Simulation summary

Task: estimate the DFT-r2SCAN result for monoclinic Ag2SiS3 (P21/c).
Answer: depth of absorption at 30.4 nm by TDDFT 28.8 nm, depth of absorption at 58.4 nm by TDDFT 14.7 nm, reflectance at 30.4 nm by TDDFT 0.33 %, reflectance at 58.4 nm by TDDFT 6.6 % and depth of absorption at 30.4 nm over that at 58.4 nm 2.0

Task: estimate the DFT-r2SCAN result for NiMnFeO4 (Imma).
Answer: depth of absorption at 30.4 nm by TDDFT 11.8 nm, depth of absorption at 58.4 nm by TDDFT 6.6 nm, reflectance at 30.4 nm by TDDFT 1.71 % and reflectance at 58.4 nm by TDDFT 13.6 %

Q: What does DFT-r2SCAN give for Sr3PuO6 (R-3)?
A: The depth of absorption at 30.4 nm by TDDFT is 15.7 nm, the depth of absorption at 58.4 nm by TDDFT is 12.2 nm, the reflectance at 30.4 nm by TDDFT is 1.8 % and the reflectance at 58.4 nm by TDDFT is 3.47 %.

Task: estimate the DFT-r2SCAN result for orthorhombic RaVSe3 (Cmc21).
Answer: depth of absorption at 30.4 nm by TDDFT 104.7 nm, depth of absorption at 58.4 nm by TDDFT 10.8 nm, reflectance at 30.4 nm by TDDFT 0.17 % and reflectance at 58.4 nm by TDDFT 16.5 %

Q: What does DFT-r2SCAN give for Ti2CN (R-3m)?
A: The depth of absorption at 30.4 nm by TDDFT is 11.5 nm, the depth of absorption at 58.4 nm by TDDFT is 5.5 nm, the reflectance at 30.4 nm by TDDFT is 1.29 % and the reflectance at 58.4 nm by TDDFT is 22.8 %.

Task: estimate the DFT-r2SCAN result for hexagonal CaIr3B2 (P6/mmm).
Answer: depth of absorption at 30.4 nm by TDDFT 14.2 nm, depth of absorption at 58.4 nm by TDDFT 5.8 nm, reflectance at 30.4 nm by TDDFT 2.26 % and reflectance at 58.4 nm by TDDFT 20.0 %

Q: What does DFT-r2SCAN give for triclinic Cu3Nb2O8 (P-1)?
A: The depth of absorption at 30.4 nm by TDDFT is 11.6 nm, the depth of absorption at 58.4 nm by TDDFT is 9.3 nm, the reflectance at 30.4 nm by TDDFT is 1.2 % and the reflectance at 58.4 nm by TDDFT is 6.6 %.

Task: estimate the DFT-r2SCAN result for TiMoC2 (R-3m).
Answer: depth of absorption at 30.4 nm by TDDFT 8.7 nm, depth of absorption at 58.4 nm by TDDFT 5.4 nm, reflectance at 30.4 nm by TDDFT 1.88 % and reflectance at 58.4 nm by TDDFT 30.2 %

Task: estimate the DFT-r2SCAN result for hexagonal diamond Si (P63/mmc).
Answer: depth of absorption at 30.4 nm by TDDFT 250.5 nm, depth of absorption at 58.4 nm by TDDFT 92.5 nm, reflectance at 30.4 nm by TDDFT 0.17 % and reflectance at 58.4 nm by TDDFT 5.6 %

Q: What does DFT-r2SCAN give for MgCu2-type GdAl2?
A: The depth of absorption at 30.4 nm by TDDFT is 26.2 nm, the depth of absorption at 58.4 nm by TDDFT is 41.8 nm, the reflectance at 30.4 nm by TDDFT is 0.73 % and the reflectance at 58.4 nm by TDDFT is 0.64 %.

Task: estimate the DFT-r2SCAN result for K2PtCl6-type Cs2TcCl6.
Answer: depth of absorption at 30.4 nm by TDDFT 72.4 nm, depth of absorption at 58.4 nm by TDDFT 8.5 nm, reflectance at 30.4 nm by TDDFT 0.32 %, reflectance at 58.4 nm by TDDFT 14.3 % and depth of absorption at 30.4 nm over that at 58.4 nm 8.5

Q: What does DFT-r2SCAN give for α-Np?
A: The depth of absorption at 30.4 nm by TDDFT is 10.5 nm, the depth of absorption at 58.4 nm by TDDFT is 4.9 nm, the reflectance at 30.4 nm by TDDFT is 5.03 % and the reflectance at 58.4 nm by TDDFT is 18.3 %.

Task: estimate the DFT-r2SCAN result for Ce2CO (I41/amd).
Answer: depth of absorption at 30.4 nm by TDDFT 19.8 nm, depth of absorption at 58.4 nm by TDDFT 9.6 nm, reflectance at 30.4 nm by TDDFT 2.21 % and reflectance at 58.4 nm by TDDFT 5.3 %

Task: estimate the DFT-r2SCAN result for Mn4RhS8 (C2/m).
Answer: depth of absorption at 30.4 nm by TDDFT 51.9 nm, depth of absorption at 58.4 nm by TDDFT 9.6 nm, reflectance at 30.4 nm by TDDFT 0.33 % and reflectance at 58.4 nm by TDDFT 22.3 %

Q: What does DFT-r2SCAN give for lacunar spinel AlMo4S8 (F-43m)?
A: The depth of absorption at 30.4 nm by TDDFT is 25.8 nm, the depth of absorption at 58.4 nm by TDDFT is 8.7 nm, the reflectance at 30.4 nm by TDDFT is 0.23 % and the reflectance at 58.4 nm by TDDFT is 27.4 %.

Task: estimate the DFT-r2SCAN result for BaMn2Ru4O11 (C2/c).
Answer: depth of absorption at 30.4 nm by TDDFT 13.8 nm, depth of absorption at 58.4 nm by TDDFT 5.0 nm, reflectance at 30.4 nm by TDDFT 1.69 % and reflectance at 58.4 nm by TDDFT 16.6 %

Task: estimate the DFT-r2SCAN result for monoclinic Cu(BF4)F (C2/c).
Answer: depth of absorption at 30.4 nm by TDDFT 13.3 nm, depth of absorption at 58.4 nm by TDDFT 9.9 nm, reflectance at 30.4 nm by TDDFT 1.05 % and reflectance at 58.4 nm by TDDFT 4.99 %

Q: What does DFT-r2SCAN give for orthorhombic Mg3WN4 (Pmn21)?
A: The depth of absorption at 30.4 nm by TDDFT is 44.1 nm, the depth of absorption at 58.4 nm by TDDFT is 15.4 nm, the reflectance at 30.4 nm by TDDFT is 0.20 % and the reflectance at 58.4 nm by TDDFT is 5.65 %.

Task: estimate the DFT-r2SCAN result for monoclinic Zr2CoSi2 (C2/m).
Answer: depth of absorption at 30.4 nm by TDDFT 10.8 nm, depth of absorption at 58.4 nm by TDDFT 29.8 nm, reflectance at 30.4 nm by TDDFT 2.38 % and reflectance at 58.4 nm by TDDFT 8.2 %

Task: estimate the DFT-r2SCAN result for monoclinic CuCoS4 (P21/c).
Answer: depth of absorption at 30.4 nm by TDDFT 47.6 nm, depth of absorption at 58.4 nm by TDDFT 9.2 nm, reflectance at 30.4 nm by TDDFT 0.46 % and reflectance at 58.4 nm by TDDFT 27.0 %

Q: What does DFT-r2SCAN give for orthorhombic Rb2RuO4 (Pnma)?
A: The depth of absorption at 30.4 nm by TDDFT is 25.5 nm, the depth of absorption at 58.4 nm by TDDFT is 7.8 nm, the reflectance at 30.4 nm by TDDFT is 0.75 % and the reflectance at 58.4 nm by TDDFT is 7.6 %.

Task: estimate the DFT-r2SCAN result for tetragonal UNiIr2 (P4/mmm).
Answer: depth of absorption at 30.4 nm by TDDFT 11.9 nm, depth of absorption at 58.4 nm by TDDFT 5.4 nm, reflectance at 30.4 nm by TDDFT 3.28 % and reflectance at 58.4 nm by TDDFT 17.1 %

Task: estimate the DFT-r2SCAN result for MnCr2S4 (C2/m).
Answer: depth of absorption at 30.4 nm by TDDFT 83.1 nm, depth of absorption at 58.4 nm by TDDFT 11.2 nm, reflectance at 30.4 nm by TDDFT 0.19 % and reflectance at 58.4 nm by TDDFT 19.3 %

Q: What does DFT-r2SCAN give for tetragonal CaZrMn4Si4 (P4/mmm)?
A: The depth of absorption at 30.4 nm by TDDFT is 18.2 nm, the depth of absorption at 58.4 nm by TDDFT is 24.3 nm, the reflectance at 30.4 nm by TDDFT is 1.13 % and the reflectance at 58.4 nm by TDDFT is 7.3 %.